According to r2SCAN with semicore states, an O atom (bonded to 4 In at 2.13 to 2.24 Å) in am-In₂O₃ (defect-free, quenched sample 6) (remark: such values missed their lab check; a learned potential made the glass) has a nuclear quadrupole coupling constant C_Q of ¹⁷O of -3.04 MHz.
According to HSE06 on r2SCAN geometries, an O atom (bonded to 3 In and 1 Ga; 2.98 Å from the defect) at interstitial H (charge -1; as a hydroxyl; nearest metals In at 2.5 Å, In at 2.5 Å, Zn at 2.5 Å, In at 2.8 Å and In at 3.0 Å) in a-InGaZnO (In:Ga:Zn = 4:1:1) (remark: such values missed their lab check; a learned potential made the glass; metals trap two of the electrons, and in HSE06 such forms are almost never as stable as charge +1; includes a lasting rearrangement of the glass) has a nuclear quadrupole coupling constant C_Q of ¹⁷O of -2.36 MHz.
At the HSE06 on r2SCAN geometries level, an O atom (bonded to 1 In and 3 Zn; 2.68 Å from the defect) at an O vacancy with one H 3.6 Å away (charge -1; as H on metal; the missing O was bonded to 2 In and 2 Zn; the metals nearest to the vacant site are In at 1.8 Å, In at 2.1 Å, Zn at 2.3 Å, Zn at 2.4 Å and In at 3.5 Å) in a-InGaZnO (In:Ga:Zn = 1:1:4) (remark: such values missed their lab check; a learned potential made the glass; it may ionize in a larger cell; metals trap two of the electrons, and in HSE06 such forms are almost never as stable as charge +1) shows a nuclear quadrupole coupling constant C_Q of ¹⁷O of 1.68 MHz.
According to r2SCAN, an O atom (bonded to 3 In and 1 Ga; to 2 In and 1 Ga without the defect; 3.97 Å from the defect) at interstitial H (charge -1; as H on metal; nearest metals In at 1.8 Å, Ga at 2.1 Å, In at 2.7 Å, In at 2.9 Å and In at 3.3 Å) in amorphous In-Ga mixed oxide with a molar In-to-Ga ratio of 3:1 (remark: such values missed their lab check; a learned potential made the glass; usually not the lowest form at this charge) has a nuclear quadrupole coupling constant C_Q of ¹⁷O of 3.44 MHz and an EFG tensor asymmetry of 0.60.
According to r2SCAN, an O atom (bonded to 3 In and 1 Ga; to 3 In and 1 Zn without the defect; 2.94 Å from the defect) at interstitial H (charge -1; as a hydroxyl; nearest metals In at 2.3 Å, Zn at 2.3 Å, Zn at 2.6 Å, In at 2.7 Å and In at 2.8 Å) in a-InGaZnO (In:Ga:Zn = 3:1:1) (remark: such values missed their lab check; a learned potential made the glass; it may ionize in a larger cell; metals trap two of the electrons, and in HSE06 such forms are almost never as stable as charge +1) has a nuclear quadrupole coupling constant C_Q of ¹⁷O of -3.11 MHz and an EFG tensor asymmetry of 0.80.
According to r2SCAN with semicore states, an O atom (bonded to 1 In and 3 Zn at 1.95 to 2.21 Å) in amorphous In-Zn mixed oxide with a molar In-to-Zn ratio of 1:2 (defect-free, quenched sample 5) (remark: such values missed their lab check; a learned potential made the glass) has a nuclear quadrupole coupling constant C_Q of ¹⁷O of -1.75 MHz.
At the LAK on r2SCAN geometries level, an O atom (bonded to 2 Ga and 1 Zn at 1.84 to 2.02 Å) in amorphous Ga-Zn mixed oxide with a molar Ga-to-Zn ratio of 5:1 (defect-free, quenched sample 6) (remark: such values missed their lab check; a learned potential made the glass) shows a nuclear quadrupole coupling constant C_Q of ¹⁷O of 5.09 MHz.
According to r2SCAN, an O atom (neighbours Ga at 1.81 Å (which has 4 O), Ga at 1.91 Å (5 O), In at 2.18 Å (7 O); 3.74 Å from the defect) at an O vacancy holding one H (charge -1; as H on metal; the missing O was bonded to 1 In and 2 Ga; nearest metals In at 1.7 Å, Ga at 1.9 Å, Ga at 2.4 Å, In at 3.2 Å and Ga at 3.4 Å) in amorphous In-Ga oxide (In:Ga = 2:1) (remark: such values missed their lab check; a learned potential made the glass; it may ionize in a larger cell; metals trap two of the electrons, and in HSE06 such forms are almost never as stable as charge +1) has a nuclear quadrupole coupling constant C_Q of ¹⁷O of 5.33 MHz and an EFG tensor asymmetry of 0.80.
According to LAK on r2SCAN geometries, an O atom (bonded to 2 In and 1 Ga; 2.60 Å from the defect) at interstitial H (charge -1; as a hydroxyl; nearest metals Ga at 2.3 Å, Ga at 2.6 Å, In at 2.6 Å, Ga at 2.7 Å and In at 2.7 Å) in amorphous In-Ga mixed oxide with a molar In-to-Ga ratio of 1:1 (remark: such values missed their lab check; a learned potential made the glass; metals trap two of the electrons, and in HSE06 such forms are almost never as stable as charge +1; includes a lasting rearrangement of the glass) has a nuclear quadrupole coupling constant C_Q of ¹⁷O of 3.43 MHz.
According to r2SCAN, an O atom (bonded to 3 In and 1 Zn; 1.86 Å from the defect) at an O vacancy (charge +2; the missing O was bonded to 2 In and 2 Zn; nearest metals In at 2.1 Å, Zn at 2.4 Å, In at 2.6 Å, Zn at 2.8 Å and Zn at 2.8 Å) in a-InGaZnO (In:Ga:Zn = 5:1:3) (remark: such values missed their lab check; a learned potential made the glass; includes a lasting rearrangement of the glass) has a nuclear quadrupole coupling constant C_Q of ¹⁷O of 2.61 MHz and an EFG tensor asymmetry of 0.85.
At the HSE06 on r2SCAN geometries level, an O atom (bonded to 2 In and 1 Ga; 3.83 Å from the defect) at an O vacancy (charge +2; the missing O was bonded to 1 In and 2 Ga; nearest metals Ga at 2.2 Å, Ga at 2.4 Å, Ga at 2.8 Å, Ga at 2.8 Å and In at 2.9 Å) in amorphous In-Ga mixed oxide with a molar In-to-Ga ratio of 1:5 (remark: such values missed their lab check; a learned potential made the glass) shows a nuclear quadrupole coupling constant C_Q of ¹⁷O of 5.43 MHz.
At the HSE06 on r2SCAN geometries level, an O atom (bonded to 1 In, 1 Ga and 1 Zn; 3.43 Å from the defect) at interstitial H (charge -1; as H on metal; nearest metals Ga at 1.5 Å, In at 2.3 Å, Ga at 3.4 Å, Ga at 3.7 Å and Zn at 3.8 Å) in a-InGaZnO (In:Ga:Zn = 3:2:1) (remark: such values missed their lab check; a learned potential made the glass; usually not the lowest form at this charge; includes a lasting rearrangement of the glass) shows a nuclear quadrupole coupling constant C_Q of ¹⁷O of 5.14 MHz.
According to r2SCAN, an O atom (bonded to 1 In and 2 Ga; 3.22 Å from the defect) at an O vacancy (charge +2; the missing O was bonded to 3 In and 1 Ga; nearest metals In at 2.4 Å, In at 2.5 Å, In at 2.5 Å, Ga at 2.5 Å and Ga at 3.2 Å) in a-InGaZnO (In:Ga:Zn = 1:4:1) (remark: such values missed their lab check; a learned potential made the glass; includes a lasting rearrangement of the glass) has a nuclear quadrupole coupling constant C_Q of ¹⁷O of 6.56 MHz and an EFG tensor asymmetry of 0.55.
At the LAK on r2SCAN geometries level, an O atom (bonded to 2 In and 1 Ga; 3.50 Å from the defect) at an O vacancy (charge 0; the missing O was bonded to 1 In, 1 Ga and 1 Zn; nearest metals In at 1.8 Å, Ga at 2.0 Å, Zn at 2.2 Å, In at 3.3 Å and In at 3.5 Å) in a-InGaZnO (In:Ga:Zn = 2:3:1) (remark: such values missed their lab check; a learned potential made the glass; includes a lasting rearrangement of the glass) shows a nuclear quadrupole coupling constant C_Q of ¹⁷O of 3.56 MHz.
At the LAK on r2SCAN geometries level, an O atom (bonded to 3 Ga and 1 Zn; 3.70 Å from the defect) at an O vacancy (charge 0; the missing O was bonded to 2 Ga and 1 Zn; nearest metals Zn at 1.5 Å, Ga at 1.6 Å, Ga at 1.8 Å, Ga at 3.1 Å and Ga at 3.3 Å) in amorphous Ga-Zn mixed oxide with a molar Ga-to-Zn ratio of 2:1 (remark: such values missed their lab check; a learned potential made the glass) shows a nuclear quadrupole coupling constant C_Q of ¹⁷O of 2.11 MHz.
At the LAK on r2SCAN geometries level, an O atom (bonded to 2 In and 2 Zn; 2.88 Å from the defect) at interstitial H (charge -1; as a hydroxyl; nearest metals Zn at 2.2 Å, In at 2.4 Å, In at 2.5 Å, In at 2.7 Å and In at 3.1 Å) in amorphous In-Zn mixed oxide with a molar In-to-Zn ratio of 5:1 (remark: such values missed their lab check; a learned potential made the glass; the structure isn't a minimum in HSE06; it may ionize in a larger cell; metals trap two of the electrons, and in HSE06 such forms are almost never as stable as charge +1; includes a lasting rearrangement of the glass) shows a nuclear quadrupole coupling constant C_Q of ¹⁷O of 1.69 MHz.
At the r2SCAN with semicore states level, an O atom (bonded to 2 Ga and 1 Zn at 1.82 to 1.95 Å) in amorphous Ga-Zn mixed oxide with a molar Ga-to-Zn ratio of 1:1 (defect-free, quenched sample 3) (remark: such values missed their lab check; a learned potential made the glass) shows a nuclear quadrupole coupling constant C_Q of ¹⁷O of 4.03 MHz.
According to HSE06 on r2SCAN geometries, an O atom (bonded to 1 In and 2 Zn; 3.72 Å from the defect) at an O vacancy with one H 2.4 Å away (charge -1; as H on metal; the missing O was bonded to 2 In, 1 Ga and 1 Zn; the metals nearest to the vacant site are In at 1.7 Å, Ga at 1.9 Å, Zn at 2.3 Å, In at 2.6 Å and Zn at 3.4 Å) in a-InGaZnO (In:Ga:Zn = 1:3:6) (remark: such values missed their lab check; a learned potential made the glass; it may ionize in a larger cell; metals trap two of the electrons, and in HSE06 such forms are almost never as stable as charge +1) has a nuclear quadrupole coupling constant C_Q of ¹⁷O of 4.65 MHz.
According to HSE06 on r2SCAN geometries, an O atom (bonded to 4 Zn; 3.52 Å from the defect) at interstitial H (charge -1; as H on metal; nearest metals Zn at 1.6 Å, Zn at 1.8 Å, Zn at 3.0 Å, Zn at 3.0 Å and Zn at 3.2 Å) in amorphous Ga-Zn mixed oxide with a molar Ga-to-Zn ratio of 1:5 (remark: such values missed their lab check; a learned potential made the glass; usually not the lowest form at this charge) has a nuclear quadrupole coupling constant C_Q of ¹⁷O of 3.12 MHz.
At the LAK on r2SCAN geometries level, an O atom (bonded to 1 In and 3 Zn; 2.86 Å from the defect) at an O vacancy holding one H (charge -1; as H on metal; the missing O was bonded to 1 Ga and 3 Zn; nearest metals Zn at 1.6 Å, Zn at 1.8 Å, Ga at 1.9 Å, Zn at 2.0 Å and In at 3.4 Å) in am-InGaZnO₄ (remark: such values missed their lab check; a learned potential made the glass; metals trap two of the electrons, and in HSE06 such forms are almost never as stable as charge +1) shows a nuclear quadrupole coupling constant C_Q of ¹⁷O of -1.83 MHz.
At the r2SCAN level, an O atom (bonded to 3 In; 2.97 Å from the defect) at an O vacancy (charge +2; the missing O was bonded to 3 In and 1 Ga; nearest metals In at 2.2 Å, In at 2.3 Å, In at 2.5 Å, Ga at 2.6 Å and Ga at 3.1 Å) in amorphous In-Ga-Zn oxide (In:Ga:Zn = 2:1:3) (remark: such values missed their lab check; a learned potential made the glass) shows a nuclear quadrupole coupling constant C_Q of ¹⁷O of 5.21 MHz and an EFG tensor asymmetry of 0.46.
At the LAK on r2SCAN geometries level, an O atom (bonded to 3 In and 1 Zn; 3.32 Å from the defect) at an O vacancy with one H 2.6 Å away (charge -1; as H on metal; the missing O was bonded to 3 In; the metals nearest to the vacant site are In at 1.9 Å, In at 2.2 Å, In at 2.3 Å, In at 2.9 Å and Zn at 3.2 Å) in a-InGaZnO (In:Ga:Zn = 10:1:1) (remark: such values missed their lab check; a learned potential made the glass; it may ionize in a larger cell; metals trap two of the electrons, and in HSE06 such forms are almost never as stable as charge +1) shows a nuclear quadrupole coupling constant C_Q of ¹⁷O of 1.46 MHz.
According to HSE06 on r2SCAN geometries, an O atom (bonded to 1 In, 1 Ga and 2 Zn; 3.38 Å from the defect) at interstitial H (charge -1; as a hydroxyl; nearest metals In at 2.7 Å, Zn at 2.7 Å, Zn at 2.7 Å, Ga at 2.9 Å and Zn at 3.0 Å) in a-InGaZnO (In:Ga:Zn = 2:1:2) (remark: such values missed their lab check; a learned potential made the glass; metals trap two of the electrons, and in HSE06 such forms are almost never as stable as charge +1; includes a lasting rearrangement of the glass) has a nuclear quadrupole coupling constant C_Q of ¹⁷O of -3.89 MHz.
According to LAK on r2SCAN geometries, an O atom (bonded to 2 In and 1 Ga; 2.64 Å from the defect) at interstitial H (charge +1; as a hydroxyl; nearest metals Ga at 2.5 Å, Ga at 2.7 Å, Ga at 2.7 Å, In at 2.7 Å and Ga at 3.3 Å) in amorphous In-Ga mixed oxide with a molar In-to-Ga ratio of 1:2 (remark: such values missed their lab check; a learned potential made the glass) has a nuclear quadrupole coupling constant C_Q of ¹⁷O of 5.32 MHz.